{"compound": "Ge(001)-(2×1), bare except at the reaction site", "system": "reaction SnH2* → SnH* + H* (decomposition of an adsorbed fragment; the group's H moves to a surface Ge atom that is two bonds from its site) bridging the two atoms of one dimer (Ge and Ge), A = 2.56 nm² per surface cell", "method": "r²SCAN+rVV10", "d(H-Ge) of the new bond, product [Å]": 1.54}